First-principles data

Compound & Space group & System & Theory & Remark & Result \\
\hline
Hf₂GaAl₃ & No. 166 & substitutional Mn impurity at the Hf site (MnHf), 1 out of 8 & HSE12 & - & mean density of states in a window of roughly ±0.4 eV centred on EF 0.235 states/eV per atom; spin polarisation in the vicinity of the Fermi level 12.40 %; total magnetic moment per cell 2.971 μ_B; maximum atom-resolved spin moment 4.315 μ_B \\
Ti₂TaNbC₄ & No. 99 & - & r²SCAN+SOC & doubtful: it includes the strain energy of another functional's geometry & E_f -0.92 eV per atom \\